* monoclinic GaAlO3, (100) surface, 17.7 Å film: PBE+D3(BJ) conduction band minimum below the vacuum level 3.82 eV
* InGaS2, sheet: GGA-PBE (remark: doubtful) conduction band minimum below the vacuum level 4.44 eV
* fergusonite YNbO4 (C2/c), (010) surface, 5.5 Å film: GGA-PBE conduction band minimum below the vacuum level 2.82 eV
* stishovite (SiO2) (P42/mnm), (001) surface, 8.1 Å film: GGA-PBE conduction band minimum below the vacuum level 4.15 eV; vs experiment: SiO2 (amorphous): electron affinity = 0.9 eV (300 K, approximate)
* ScTaO4 (P-1), (010) surface, 5.1 Å film: r²SCAN conduction band minimum below the vacuum level 0.92 eV
* ZnO, (100) film, about 11 Å thick: GGA-PBEsol conduction band minimum below the vacuum level 4.72 eV
* MgSiO3 (C2/m), (001) surface, 16.7 Å film: GGA-PBE conduction band minimum below the vacuum level 3.37 eV
* ScInN2, (11-20) film, about 7 Å thick: HSEsol conduction band minimum below the vacuum level 2.99 eV
* wurtzite InN (P63mc), (10-10) surface, 9.3 Å film: GGA-PBEsol conduction band minimum below the vacuum level 4.85 eV; vs experiment: InN (P63mc): electron affinity = 5.8 eV (approximate value)
* CsI3 (Pnma), (001) surface, 5.0 Å film: GGA-PBE conduction band minimum below the vacuum level 3.92 eV
* BiSbSeTe2, neutral Te vacancy (next to 2 Bi and 1 Sb) in a sheet, 20-atom cell: r²SCAN (remark: doubtful) conduction band minimum below the vacuum level 4.25 eV
* In2AlSb2As (P3m1), (11-20) surface, 4.4 Å film: HSEsol conduction band minimum below the vacuum level 3.52 eV
* tetragonal HfO2, (100) surface, 3.6 Å film: DFT-LDA conduction band minimum below the vacuum level 2.65 eV; vs experiment: HfO2 (phase not stated): electron affinity = 2.5 eV
* MgHgZnTe3 (P3m1), (11-20) surface, 6.7 Å film: PBE+D3 conduction band minimum below the vacuum level 3.65 eV
* SnPt2S6 (P-31m), sheet, 1 layer: r2SCAN+rVV10 conduction band minimum below the vacuum level 4.46 eV
* HfGeO4 (Cmmm), (100) surface, 6.5 Å film: HSE06@PBE conduction band minimum below the vacuum level 5.95 eV
* Cd2SeTe (R3m), (11-20) surface, 6.8 Å film: optB88-vdW conduction band minimum below the vacuum level 4.04 eV
* C (R-3), (10-11) surface, 13.4 Å film, hydrogen-capped: HSE06@PBE conduction band minimum below the vacuum level 0.81 eV
* LaCuOSe (P4/nmm), (100) surface, 4.0 Å film: r²SCAN conduction band minimum below the vacuum level 2.63 eV
* NaCl-type LuN, (001) surface, 11.7 Å film: GGA-PBE conduction band minimum below the vacuum level 3.07 eV
* PtPdSe2S2 (P21/c), (001) surface, 11.2 Å film: HSE06@PBE conduction band minimum below the vacuum level 4.86 eV
* Cu2WP2Cl2, neutral Cl vacancy in a sheet, 28-atom cell: GGA-PBE (remark: doubtful) conduction band minimum below the vacuum level 4.61 eV
* ScInAl2N4 (P3m1), (11-20) surface, 8.3 Å film: GGA-PBEsol conduction band minimum below the vacuum level 3.39 eV
* t-ZrO2, (100) surface, 5.4 Å film: GGA-PBEsol conduction band minimum below the vacuum level 2.38 eV; vs experiment: ZrO2 (phase not stated): electron affinity = 2.5 eV
* InAlAsSb (P3m1), (11-20) surface, 8.6 Å film: HSEsol conduction band minimum below the vacuum level 3.69 eV
* GeSiO4 (P21), (001) surface, 14.3 Å film: GGA-PBE conduction band minimum below the vacuum level 5.46 eV
* WMoS2Se2 (Pm), sheet, 3 layers: r2SCAN+D3(BJ) conduction band minimum below the vacuum level 4.12 eV
* InAl3AsBi3 (Cm), (010) surface, 11.1 Å film: DFT-LDA conduction band minimum below the vacuum level 4.29 eV
* WSeTe, sheet: HSEsol (remark: doubtful) conduction band minimum below the vacuum level 3.02 eV
* Ca2PI (R-3m), (11-20) surface, 8.6 Å film: GGA-PBE conduction band minimum below the vacuum level 2.40 eV
* Ge2STe (Cm), (010) surface, 6.0 Å film: HSE03 conduction band minimum below the vacuum level 4.16 eV
* Al3AsSb2 (Imm2), (010) surface, 19.1 Å film: rSCAN conduction band minimum below the vacuum level 4.29 eV